{"formula": "AlHSe", "sg": "No. 131", "xc": "DD-RSH-CAM with spin-orbit coupling", "calculated E_g^dir − E_g (DD-RSH-CAM) [eV]": 0.34}
{"formula": "CaCuZn2", "sg": "Cmcm", "xc": "DFT-r2SCAN", "electrical resistivity of a square nanowire 8 nm wide at 300 K (r2SCAN) [μΩ-cm]": 18.8}
{"formula": "ordered W0.5Mo0.5S2", "sg": "No. 51", "case": "temperature: 300", "xc": "Boltzmann equation in r2SCAN+rVV10", "mean phonon thermal conductivity κ_ph at 300 K calculated using r2SCAN with van der Waals corrections [W m-1 K-1]": 59.8, "smallest principal value of the lattice thermal conductivity tensor at 300 K from the Boltzmann transport equation with r²SCAN [W m-1 K-1]": 3.09, "ratio of maximum to minimum directional lattice thermal conductivity at 300 K from the Boltzmann transport equation with the r2SCAN functional": 32.94, "mean phonon Γ/ω at 300 K (r2SCAN BTE) [%]": 0.17, "fractional contribution of intermode tunnelling to κ_ph at T = 300 K from the phonon Boltzmann equation in r2SCAN [%]": 0.08}
{"formula": "LiCa2Pd6", "sg": "No. 225", "xc": "DFT-r2SCAN", "density ρ [g/cm³]": 7.87, "energy relative to competing phases [meV per atom]": 135, "cohesion energy [eV atom⁻¹]": 3.83, "DOS(E_F) [per eV per atom]": 0.36}
{"formula": "Li2MgGe3(110) surface", "sg": "No. 63", "xc": "r2SCAN+rVV10", "E_vac − E_F [eV]": 3.2}
{"formula": "Ba4LuYGa2O10", "sg": "No. 2", "xc": "DFT-HSE06", "calculated minimum direct band gap [eV]": 5.01, "calculated band gap including spin-orbit coupling [eV]": 4.99}
{"formula": "gamma-In2Se3", "case": "temperature: 300", "measured": "In2Se3 (β, R-3m): thermal conductivity 4 W/(m K) (in the basal plane, 5 nm thick layer, micro-Raman with FEA)", "xc": "DFT-PBEsol", "lattice thermal conductivity along the most conductive direction at 300 K from the Boltzmann transport equation with PBEsol [W m-1 K-1]": 1.05, "κ_l,avg (300 K, isotopically pure, BTE, PBEsol) [W m-1 K-1]": 1.06, "τ_4ph⁻¹/τ_tot⁻¹ of heat-carrying modes (300 K, BTE, PBEsol) [%]": 10.0, "Λ_50 (PBEsol phonon BTE, 300 K) [nm]": 51.4, "phonon thermal conductivity in the a direction at 300 K from the BTE with PBEsol force constants [W m-1 K-1]": 1.05, "PBEsol phonon thermal conductivity in the b direction at 300 K from Boltzmann transport theory [W m-1 K-1]": 1.05}
{"formula": "Si2C", "sg": "P42/ncm", "xc": "DFT-HSE06", "calculated energy band gap [eV]": 1.7}
{"formula": "Al2GeSe", "sg": "No. 122", "xc": "HSE06 with spin-orbit coupling where it matters, averaged at 300 K, over all directions", "HSE06 mean hole effective mass m_h* [m_e]": 0.62}
{"formula": "Ta2MoTcNi2B4", "sg": "Pmm2", "case": "(013) surface, no spin", "xc": "DFT-r2SCAN", "surface energy per unit area [J/m2]": 3.4}
{"formula": "Rh3B2", "sg": "No. 167", "xc": "DFT-r2SCAN", "enthalpy of formation [eV atom⁻¹]": -0.3}
{"formula": "GeP3", "sg": "No. 166", "xc": "r2SCAN+D4", "incompressibility [GPa]": 57}
{"formula": "ZnAl2TiN4", "sg": "No. 31", "xc": "DFT-r2SCAN", "enthalpy of formation [eV atom⁻¹]": -1.3}
{"formula": "FeO", "sg": "No. 15", "xc": "r2SCAN+U", "magnetic moment per atom [Bohr magnetons per atom]": 0.0}
{"formula": "Ag3Sn2Ge3P6", "sg": "No. 217", "case": "temperature: 900, bands: hse06, carriers: electrons, doping: 19", "xc": "AMSET without the carriers' screening of phonons (r2SCAN's bands fitted to HSE06's, with spin-orbit coupling)", "n-type carrier mobility at 900 K computed with AMSET [cm²/(V s)]": 136, "AMSET electron mobility along the second-best axis at 900 K [cm²/(V s)]": 136, "polar optical phonon (POP) fraction of intrinsic electron scattering at 900 K [%]": 90, "intrinsic electron–polar-phonon scattering rate at 900 K [per ps]": 27.7, "μ_n from AMSET at 900 K and 10¹⁹ electrons/cm³ [cm²/(V s)]": 117, "electrical conductivity at an electron concentration of 10¹⁹ cm⁻³ and 900 K (AMSET) [S/cm]": 347}
{"formula": "Cu2Ti2O5", "sg": "No. 12", "xc": "r2SCAN+U", "incompressibility [GPa]": 112}